compound	symmetry	case	functional	remark	result	experiment
La2AgAs	Cmcm	(001)-oriented surface, 8.8-Å-thick slab	r²SCAN	-	E_vac − EF 3.0 eV	-
Ba2IrCuO6	I4/m	-	HSE06	doubtful	net magnetization 0.2 μB/atom	-
NiZnGa	P42/mmc	Fe dopant on a Ni site (FeNi), Fe doping level: 25%	LDA	-	near-Fermi-level density of states (DOS, window half-width ≈ 0.4 eV) 0.437 states/eV per atom	-
MnSn2	I4/mcm	Y substituting for Sn, 1 in 16	PET-OMat-S (machine-learned potential)	-	substitutional energy -0.6 eV	-
CuInS2	Pna21	(010)-oriented surface, 15.5-Å-thick slab	OFR2	-	calculated bandgap energy 0.6 eV	bulk CuInS2 (chalcopyrite, I-42d): band gap = 1.53 eV (300 K)
In5NP2As2	Cm	(010)-oriented surface, 8.2-Å-thick slab	r2SCAN+rVV10+SOC	doubtful: it includes the strain energy of another functional's geometry	surface energy per unit area 0.7 J m⁻²	-
Y8Ti	I4/mmm	(100)-oriented surface, 10.4-Å-thick slab	r2SCAN+D3(BJ)-ATM+SOC	doubtful: it includes the strain energy of another functional's geometry	surface energy per unit area 1.2 J m⁻²	-
In2TaNbO8	C2	-	LDA	doubtful: it includes the strain energy of another functional's geometry	ΔH_mix relative to InTaO4 (C2) and InNbO4 (C2) 0.618 meV per atom	-
Mg6RhAg	I4/mmm	(100)-oriented surface, 9.1-Å-thick slab	HSE06	-	near-Fermi-level density of states (DOS, window half-width ≈ 0.2 eV) 0.399 states/eV per atom	-
NbV2	P63/mmc	-	PET-OMAD-S (machine-learned potential)	-	average volume per atom 15 Å^3/atom	-
BaMg3	Fm-3m	(110)-oriented surface, 22.0-Å-thick slab	N12-SX	doubtful: it includes the strain energy of another functional's geometry	surface energy per unit area 0.6 J m⁻²	-
Pd5Sn	R32	(10-10)-oriented surface, 8.3-Å-thick slab	HSE06	doubtful	near-Fermi-level density of states (DOS, window half-width ≈ 0.2 eV) 0.497 states/eV per atom	-